Computed values

crystal, space group, method, L* (CIELAB colour), a* value, CIELAB yellow-blue coordinate b*, C*_ab
SrRh2InSn, P4/nmm, r2SCAN meta-GGA, 79, 4, 1, 4